Task: estimate the HSE06 with spin-orbit coupling result for PF3 (space group P63mc).
Answer: Rashba contribution to the spin texture at the valence band edge (HSE06) 0.00 %

Q: What does HSE06 with spin-orbit coupling give for N3H12Pb3BiTe4F4 (space group P3m1)?
A: The Rashba contribution to the spin texture at the valence band edge (HSE06) is 100 %.

Task: estimate the HSE06 with spin-orbit coupling result for Bi2SF4 (space group R3m).
Answer: Rashba contribution to the spin texture at the valence band edge (HSE06) 100 %

Task: estimate the HSE06 with spin-orbit coupling result for Cs2SnSbF (space group R3m).
Answer: Rashba contribution to the spin texture at the valence band edge (HSE06) 100 %

Task: estimate the HSE06 with spin-orbit coupling result for BiPb2AsF4 (space group P3m1).
Answer: Rashba contribution to the spin texture at the valence band edge (HSE06) 100 %

Q: What does HSE06 with spin-orbit coupling give for Ti2BiAgO6 (space group R3)?
A: The Rashba contribution to the spin texture at the valence band edge (HSE06) is 79 %.

Task: estimate the HSE06 with spin-orbit coupling result for Bi2PTe3IBr2 (space group P31m).
Answer: Rashba contribution to the spin texture at the valence band edge (HSE06) 100 %